First-principles data

[r2SCAN+rVV10] clean Cu(111), TaCl5 adsorbed, 0.88 nm² of surface per supercell: non-dissociative adsorption energy (negative if bound) = -1.61 eV
[optB88-vdW//rev-vdW-DF2] OH* dissociation to H* and O* on the Pt(111) surface (remark: not checked against measurements): reaction energy with each species adsorbed separately = 0.04 eV
[BEEF-vdW on rescaled rev-vdW-DF2 geometries] W in place of one N atom 0.8 Å below the N-terminated ε-TaN(10-11) surface, optimized geometry has W off its nominal site (remark: the same calculation in rev-vdW-DF2 missed its lab check on pure metals): substitution energy (W taken from solid W, N returned to gaseous NH3 minus 3/2 H2) = 3.38 eV
[ωB97M-V//ωB97X-D3(BJ)] gas-phase dissociation Hacac⁻ → CH3C(CH)OH⁻ + CH3CO, parent molecule: acetylacetone (enol) (remark: not checked against measurements; more diffuse functions might bind the anion more; the ion is at best metastable; a dipole-bound anion wouldn't show in this basis): ΔE of dissociation at 0 K = 3.35 eV